At the r2SCAN on r2SCAN+rVV10 geometries level, a C atom (bonded to 3 H and C; one of 3 alike) of intact adsorbed AlEt3 on (101) surface of α-cristobalite SiO2 bearing 2.4 trimethylsiloxy and 2.4 OH groups per square nanometer (adsorption density 0.61 nm⁻²) (remark: one of several forms of this termination) shows a Bader charge on C in the ground state of -0.01 e, a Bader charge of C with the core hole (hole charge included) of -1.06 e, a screening electrons gained by the adsorbate with the core hole (Bader count, which overstates charge transfer) of 0.09 and a difference between the highest and lowest initial-state C 1s shifts of like atoms of 0.41 eV.

At the DFT (r2SCAN) level, a Ga atom (bonded to 4 O; 3.55 Å from the defect) at interstitial H (charge +1; as a hydroxyl; nearest metals In at 2.6 Å, In at 2.7 Å, Ga at 3.0 Å, Ga at 3.0 Å and Zn at 3.4 Å) in glassy InGaZnO4 (remark: not checked against measurements; a learned potential made the glass; without the cell's charged background, about 0.2 eV higher per unit of positive charge; with the core hole its sign may differ) shows a Ga 1s binding energy shift without final-state effects, relative to the Ga average in the defect-free film of 0.03 eV and a Ga 1s binding energy shift in the initial-state approximation, relative to the same atom without the defect of 0.05 eV.

According to r2SCAN+rVV10, a free-standing (101) slab of polar orthorhombic (Pca21) HfO2 with 8 cation layers (polar axis [001], F-substituted surfaces, 3 O per 36 Å² on each face exchanged for 2 F apiece) (remark: not checked against measurements; it may have no barrier to the lower form; only metastable) has an effective CN in cation plane 7, counted from the surface toward which the polarization points of 6.6 and an effective CN in cation plane 8, counted from the surface toward which the polarization points of 5.8.

According to r2SCAN+rVV10, Pt(MeCp)Me3 adsorbed on bare Si(100), with buckled dimers (p(2×2)) (molecular adsorption, coverage 0.85 nm⁻²) (remark: partly dissociated, with a bond stretched by over 18%; at best metastable, as a reacted form is lower in r2SCAN+rVV10) has a net Bader charge of the adsorbate of -0.54 e and a vacuum-level change caused by the adsorbate of -0.72 eV.